Computed values

compound & symmetry & case & theory & remark & result \\
\hline
Si(100)-p(2×2) (clean, buckled dimers) & - & band of the Si-Si stretch of Si bonded to three C and Si (mixed with the motion of the slab's own bonds; one mode per cell) at the reacting site after the step SiMe3Cl → SiMe3* + Cl*, lateral cell size 1.2 nm² & r²SCAN+rVV10 & the product may have lower forms & mean length of the stretching bonds 2.351 Å; Cartesian force constant between the bond's two atoms (along the bond) 8.3 eV/Å²; share of the named motion in the band 50 % \\
quartz (SiO2) & P3221, No. 154 & Sc at the Si position (Sc_Si), charge +1, spin 1, about C1 symmetry, nucleus: Sc with 5 O at 1.85 to 2.32 Å, part of the defect, 3.27 Å from the atom with the most spin & DD-PBE0 on HSE06 geometries & a lower, rearranged state exists & net spin on the atom (in its Voronoi cell) -0.009 electrons \\
m-HfO2 & - & Si at the Hf position (Si_Hf), spin magnetic moments of 1 and 0 μB in charge states +1 and 0, respectively & HSE06 hybrid DFT & - & mass-weighted displacement ΔQ between the charge states (+1/0) 3.43 amu^½ Å; largest displacement of an atom between the charge states (+1/0) 0.30 Å \\
diamond (C) & - & Si-vacancy complex (Si_C–V_C), lowest-energy structure taken separately for each charge & HSE06 hybrid DFT & - & transition level above the valence band top at a hydrostatic volume change of -1.5% (-1/-2) 2.299 eV; transition level above the valence band top at a hydrostatic volume change of +1.5% (-1/-2) 2.290 eV; transition level above the valence band top at -2% biaxial strain in the (001) plane in the most favourable orientation (-1/-2) 2.269 eV; transition level above the valence band top at +2% biaxial strain in the (001) plane in the most favourable orientation (-1/-2) 2.112 eV; transition level above the valence band top at -1% strain under uniaxial stress along [110] in the most favourable orientation (-1/-2) 2.235 eV; transition level above the valence band top at +1% strain under uniaxial stress along [110] in the most favourable orientation (-1/-2) 2.247 eV \\
zinc-blende InP & F-43m & Sc on In's site, neutral & PBEsol (partly with r²SCAN force constants) + T-matrix and Boltzmann transport & the same calculation in r2SCAN missed its lab check & lattice thermal conductivity at 300 K (1e17 defects/cm³) 51.0 W/(m K); lattice thermal conductivity at 300 K (1e18 defects/cm³) 49.8 W/(m K); lattice thermal conductivity at 300 K (1e19 defects/cm³) 41.2 W/(m K); lattice thermal conductivity at 300 K (1e20 defects/cm³) 21.6 W/(m K); lattice thermal conductivity at 300 K (1e21 defects/cm³) 8.81 W/(m K) \\
clean Ru(0001) & - & surface Ru atom (bonded to 9 Ru, and to Nb of the adsorbate; 0.1 Å below the adsorbate-free surface's top heavy atom) beside intact adsorbed NbCl5, at a coverage of 0.99/nm² & r²SCAN ΔSCF on r²SCAN+rVV10 geometries & its lab check passed, but had no case like this & core-level Ru 3d5/2 binding energy (from the Fermi level, calibrated to one measured line) 279.63 eV; core-level Ru 3d5/2 binding-energy shift (relative to the substrate's own line) -0.36 eV; initial-state part of the Ru 3d5/2 shift (relative to the substrate's own line) -0.41 eV; final-state (screening) part of the Ru 3d5/2 shift (relative to the substrate's own line) 0.05 eV \\
hydroxylated monoclinic ZrO2 (-111) surface with a bridging OH density of 4.5 nm⁻² & - & reaction Ru(tmm)(CO)3 → Ru(tmm)(CO)2* + CO (Ru(tmm)(CO)3 = tricarbonyl(trimethylenemethane)ruthenium), A = 1.33 nm², P = 10 Pa & transition-state theory on HSE06-D3(BJ)//r²SCAN+rVV10 & r2SCAN+rVV10 missed its lab check on sticking probabilities & log10 of the net rate per site in s⁻¹, ignoring competing reactions (150 °C) -10.0; log10 of the net rate per site in s⁻¹, ignoring competing reactions (250 °C) -8.3; log10 of the net rate per site in s⁻¹, ignoring competing reactions (350 °C) -7.0; log10 of the net rate per site in s⁻¹, ignoring competing reactions (450 °C) -6.1 \\
amorphous InGaZnO4 & - & In atom (bonded to 6 O at 2.09 to 2.38 Å), defect-free, quenched sample 2 & r2SCAN meta-GGA & such values missed their lab check, which had only other elements; a learned potential made the glass & quadrupole coupling C_Q of ¹¹⁵In 195 MHz; field-gradient asymmetry η 0.85 \\
clean Mo(110) & - & reaction Ru(tmm)(CO)3 → Ru(tmm)(CO)2* + CO* (Ru(tmm)(CO)3 = tricarbonyl(trimethylenemethane)ruthenium) at a full inhibitor layer of bis(dimethylamino)dimethylsilane (bound by SiMe2(NMe2)2 → SiC6H17N2* + ½ H2; 2.0 per nm²), A = 1.54 nm², P = 10 Pa & transition-state theory on optB88-vdW//r²SCAN+rVV10 & not checked against measurements; from a constrained structure, not a true saddle; the inhibitors move aside, over an unknown barrier; the rate leaves out the wait in a deeper state, so may be far too fast; the top may be a constrained point on the way into the layer; with estimated vibrations & log10 of the net rate per site in s⁻¹, ignoring competing reactions (150 °C) 3.9; log10 of the net rate per site in s⁻¹, ignoring competing reactions (250 °C) 2.9; log10 of the net rate per site in s⁻¹, ignoring competing reactions (350 °C) 2.1 \\
a-Si3N4 surface bearing 4.3 NH2 groups and 4.3 NH groups per nm² & - & reaction N-H* + HfCp(NMe2)3 → N-Hf(C5H5)(NMe2)2* + HNMe2 (HfCp(NMe2)3 = (cyclopentadienyl)tris(dimethylamido)hafnium) at a full inhibitor layer of pivalic acid (bound by tBuCOOH + NH2* → C5H9O2* + NH3; 3.4 per nm²), less one molecule per cell,, A = 1.16 nm², P = 10 Pa & transition-state theory on ωB97M-V//r²SCAN+rVV10 & not checked against measurements; from a constrained structure, not a true saddle; its edge-sharing tetrahedra may be unusually reactive; one patch of a glass that a learned potential made; the final products' energy is unknown; the slab has a lower form; with estimated vibrations & log10 of the net rate per site in s⁻¹, ignoring competing reactions (150 °C) -37.6; log10 of the net rate per site in s⁻¹, ignoring competing reactions (250 °C) -31.2; log10 of the net rate per site in s⁻¹, ignoring competing reactions (350 °C) -26.9 \\
F5 Rh1 & P21/c, No. 14 & - & optB88-vdW//rev-vdW-DF2 & not checked against measurements; open d shells are described poorly without a U & harmonic enthalpy of formation at 298 K (from solid Rh and F2 gas at 1 bar) -1.463 eV/atom \\
amorphous 2:1:2 indium-gallium-zinc oxide & - & In atom (with a share of the trapped electrons; neighbours O at 2.09, 2.16, 2.26 and 2.30 Å; nearest metal Ga at 2.59 Å; 3.62 Å from the defect) at an O vacancy holding one H (charge -1; as H on metal; the missing O was bonded to 2 Ga and 1 Zn; nearest metals Zn at 1.7 Å, Ga at 1.8 Å, Ga at 2.6 Å, Zn at 2.9 Å and In at 3.2 Å) & r2SCAN meta-GGA & not checked against measurements; a learned potential made the glass; it may ionize in a larger cell; metals trap two of the electrons, and in HSE06 such forms are almost never as stable as charge +1; includes a lasting rearrangement of the glass; without the cell's charged background, about 0.2 eV higher per unit of positive charge; with the core hole its sign may differ & initial-state In 1s binding-energy shift (relative to its element's mean in the defect-free film) 0.17 eV; initial-state In 1s binding-energy shift (relative to the same atom without the defect) -0.16 eV \\